Calculated properties

[GGA-PBEsol] Pd2GeSi (P21, no. 4): shortest Ge–neighbor distance in the first coordination shell = 2.611 Å, maximum first-shell bond length around germanium = 3.361 Å
[GGA-PBEsol] SnGe3Te4 (Cm): shortest Ge–neighbor distance in the first coordination shell = 2.830 Å, maximum first-shell bond length around germanium = 3.140 Å
[GGA-PBEsol] SnGe3Si12 (Cm): shortest Ge–neighbor distance in the first coordination shell = 2.377 Å, maximum first-shell bond length around germanium = 2.441 Å
[GGA-PBE] SnZn2GeN4 (Pc, no. 7): shortest Ge–neighbor distance in the first coordination shell = 1.884 Å, maximum first-shell bond length around germanium = 1.896 Å
[GGA-PBEsol] Sn2GeSi3N8 (Pm, no. 6): shortest Ge–neighbor distance in the first coordination shell = 1.831 Å, maximum first-shell bond length around germanium = 1.840 Å
[GGA-PBE] Pt3CoGeSi3 (Pm, no. 6): shortest Ge–neighbor distance in the first coordination shell = 2.374 Å, maximum first-shell bond length around germanium = 2.772 Å
[r²SCAN+rVV10] SnGe4SeTe4 (Cm, no. 8): shortest Ge–neighbor distance in the first coordination shell = 2.815 Å, maximum first-shell bond length around germanium = 3.147 Å
[GGA-PBEsol] SnGeSi2O8 (C2, no. 5) (remark: doubtful): shortest Ge–neighbor distance in the first coordination shell = 1.742 Å, maximum first-shell bond length around germanium = 1.743 Å
[DFT-LDA] Ge8Si7C (Cm): shortest Ge–neighbor distance in the first coordination shell = 2.039 Å, maximum first-shell bond length around germanium = 2.458 Å
[GGA-PBEsol] GeSiN2O (Cm, no. 8), (001) plane strained biaxially by -2.4% (remark: doubtful): shortest Ge–neighbor distance in the first coordination shell = 1.765 Å
[GGA-PBE] Si3Ge3N8 (Pm, no. 6): shortest Ge–neighbor distance in the first coordination shell = 1.823 Å, maximum first-shell bond length around germanium = 1.870 Å
[r2SCAN meta-GGA] Ge3SiO8 (C2/m, no. 12): shortest Ge–neighbor distance in the first coordination shell = 1.853 Å, maximum first-shell bond length around germanium = 1.915 Å
[GGA-PBEsol] Si3CGe2 (Cm): shortest Ge–neighbor distance in the first coordination shell = 2.269 Å, maximum first-shell bond length around germanium = 2.488 Å
[GGA-PBEsol] Ge3Sn2SiN8 (Pm, no. 6): shortest Ge–neighbor distance in the first coordination shell = 1.826 Å, maximum first-shell bond length around germanium = 1.868 Å
[GGA-PBE] GeSiO4 (C2221, no. 20), applied [010]–[100] shear of +3.6% (remark: doubtful): shortest Ge–neighbor distance in the first coordination shell = 1.767 Å, maximum first-shell bond length around germanium = 1.771 Å
[GGA-PBEsol] MoWGeSi3 (Cm, no. 8): shortest Ge–neighbor distance in the first coordination shell = 2.615 Å, maximum first-shell bond length around germanium = 2.669 Å
[GGA-PBEsol] SnGe3 (Cm): shortest Ge–neighbor distance in the first coordination shell = 2.445 Å, maximum first-shell bond length around germanium = 2.654 Å
[GGA-PBEsol] GeSi3 (P2/m, no. 10): shortest Ge–neighbor distance in the first coordination shell = 2.387 Å, maximum first-shell bond length around germanium = 2.441 Å
[GGA-PBEsol] Ge2STe (Cm, no. 8): shortest Ge–neighbor distance in the first coordination shell = 2.498 Å, maximum first-shell bond length around germanium = 3.118 Å
[GGA-PBEsol] GeSi2O6 (C2, no. 5), uniaxially strained by -1.2% along [001] (remark: doubtful): shortest Ge–neighbor distance in the first coordination shell = 1.739 Å, maximum first-shell bond length around germanium = 1.742 Å
[GGA-PBEsol] GeSi3O8 (P3) (remark: doubtful): shortest Ge–neighbor distance in the first coordination shell = 1.722 Å, maximum first-shell bond length around germanium = 1.740 Å
[r2SCAN meta-GGA] Si2GeP4 (P21/m, no. 11): shortest Ge–neighbor distance in the first coordination shell = 2.311 Å, maximum first-shell bond length around germanium = 2.342 Å
[GGA-PBEsol] Ni8GeSi7 (Pm, no. 6): shortest Ge–neighbor distance in the first coordination shell = 2.323 Å, maximum first-shell bond length around germanium = 2.709 Å
[GGA-PBE] PtRuGeSi (P21, no. 4): shortest Ge–neighbor distance in the first coordination shell = 2.563 Å, maximum first-shell bond length around germanium = 3.168 Å